Computed values

bare Mo(110) versus AlN(0001), with NH2 on three in four of the top Al atoms and NH3 on the rest, initial uptake of MoCl5 with no inhibitor, precursor at 10 Pa by transition-state theory on optB88-vdW//r2SCAN+rVV10 (no better than guessing on published processes) (remark: r2SCAN+rVV10 missed its lab check on sticking probabilities; first steps on ideal surfaces, not a film's selectivity; this approach missed its lab check on selectivity; uptake on AlN may be too low; uptake on Mo(110) may be too high) => log10 of the relative uptake rate on Mo(110) versus AlN at 250 °C 2.9, log10 of the relative uptake rate on Mo(110) versus AlN at 400 °C 3.4, log10 of the relative uptake rate on Mo(110) versus AlN at 550 °C 3.6